crystal, space group, theory, predicted Ce³⁺ 5d level position below the host CBM [eV]
Ba₂Zn₂(PO₄)₂(SeO₃), P2₁/c, "r2SCAN+U, at the ground state's structure", 0.98
orthorhombic gadolinium disilicate, Pnma, "r2SCAN+U, at the ground state's structure", 0.71